Simulation summary

Al3 Ga1 In1 N6 Sc1 (space group Cm, no. 8) was studied in PBEsol (remark: doubtful), where its directionally averaged hole effective mass (harmonic mean) equals 0.795 m_0. Within PBEsol, Ba1 O12 Sn4 Sr3 (space group P-42m, no. 111) (remark: doubtful) is found to have a directionally averaged hole effective mass (harmonic mean) of 2.362 m_0. YNbO4 (space group P2/c) was studied in PBEsol, where its directionally averaged hole effective mass (harmonic mean) equals 1.721 m_0, its arithmetic mean of the Voigt and Reuss shear moduli equals 69.88 GPa, its E_VRH equals 183.1 GPa, its polycrystalline Poisson's ratio ν (Hill average) equals 0.310 and its longitudinal wave speed cL in a polycrystal equals 6.697 km s⁻¹. Within SCAN, an isolated sheet of Ag1 Br4 Sb1 (space group P2/m, no. 10) (3 monolayers) (remark: doubtful) is found to have a directionally averaged hole effective mass (harmonic mean) of 1.549 m_0. Al1 La2 O6 Sc1 (space group R-3, no. 148) was studied in LAK (remark: doubtful), where its directionally averaged hole effective mass (harmonic mean) equals 1.101 m_0. Within vdW-DF-cx, Na2Se3 (space group Cmc21) is found to have a directionally averaged hole effective mass (harmonic mean) of 0.683 m_0. Ag1 Hf2 N3 (space group R-3m, no. 166) was studied in PBEsol (remark: doubtful), where its directionally averaged hole effective mass (harmonic mean) equals 1.713 m_0. Hf1 O8 Ti1 Zr2 (space group P-42m, no. 111) was studied in PBE (remark: doubtful), where its directionally averaged hole effective mass (harmonic mean) equals 2.318 m_0. K1 Li1 Nb1 O6 Ta1 (space group C2, no. 5) was studied in PBEsol (remark: doubtful), where its directionally averaged hole effective mass (harmonic mean) equals 1.658 m_0. InAl3AsPSb2 (space group Cm) was studied in PBEsol, where its directionally averaged hole effective mass (harmonic mean) equals 0.166 m_0, its arithmetic mean of the Voigt and Reuss shear moduli equals 31.65 GPa, its E_VRH equals 80.89 GPa and its maximum phonon frequency at Γ (simulation cell) equals 382.4 cm^-1. ordered Sn0.5Si0.5O2 (space group I41md, no. 109) was studied in PBE, where its directionally averaged hole effective mass (harmonic mean) equals 1.449 m_0. Within PBEsol, Ge2 O12 Si1 Sn3 (space group P2, no. 3) (remark: doubtful) is found to have a directionally averaged hole effective mass (harmonic mean) of 3.572 m_0.